Computed values

## B-doped wurtzite Al0.67Sc0.33N with B on 8.33% of cation sites, (0001) epitaxial film, +3% biaxial strain, alloy modeled by one Al28Sc16B4N48 SQS
r²SCAN+rVV10 results
V/N_cation: 22.80 Å^3
c/a lattice parameter ratio: 1.410
u_avg (wurtzite internal parameter): 0.4212
σ∥ (mean in-plane stress, tensile positive): 7.6 GPa

## polar orthorhombic HfO2 (No. 29) with 3.12% of the anions replaced by N and 1.56% of the O sites vacant to balance charge, (111) thin film biaxially strained by 0%, Hf32O61N2 simulation cell
r²SCAN+rVV10 results
V/N_cation: 33.26 Å^3
mean polar displacement of the anions from their fluorite sites: 0.273 Å
σ∥ (mean in-plane stress, tensile positive): 0.5 GPa

## wurtzite ZnO with Cd on 16.7% of the cation sites, stress-free, one quasi-random Zn40Cd8O48 cell, uniform polarization reversal through the layered hexagonal structure
r²SCAN+rVV10 results
volume per cation site at the transition state: 23.67 Å^3
c/a ratio at the transition state: 1.301
calculated electronic band gap (at the transition state): 1.07 eV

## polar orthorhombic (Pca21) ZrO2 with Al on 6.25% of the cation sites and compensating vacancies on 1.56% of the O sites, (111) film at +1% biaxial strain, one quasi-random Zr30Al2O63 cell, uniform polarization reversal with the polar and spacer layers swapping roles
r²SCAN+rVV10 results
volume per cation site at the transition state: 34.02 Å^3
calculated electronic band gap (at the transition state): 4.08 eV